Calculated properties

crystal	symmetry	theory	result
CuAgCdSiS2Te2	C2	HSE06	average bond length from Cu to its 4 closest atoms 2.476 Å; average bond length from Ag to its 4 closest atoms 2.675 Å
CuAgCdSnS2Se2	P1	r²SCAN	average bond length from Cu to its 4 closest atoms 2.355 Å
Ca4CdCuO6	C2/m	r²SCAN	average bond length from Cu to its 4 closest atoms 1.932 Å; average bond length from Cd to its 4 closest atoms 2.125 Å
Mg2La2CuAgP4	Cm	HSE06	average bond length from Cu to its 4 closest atoms 2.542 Å; average bond length from Ag to its 4 closest atoms 2.630 Å
Cu2CdSnSSe3	Cm	r²SCAN	average bond length from Cu to its 4 closest atoms 2.396 Å
Cu2AgNi3O6	C2/m	PBEsol	average bond length from Cu to its 4 closest atoms 2.085 Å; average bond length from Ag to its 4 closest atoms 2.216 Å
CuAgHgGeSe3Te	P1	r²SCAN	average bond length from Cu to its 4 closest atoms 2.442 Å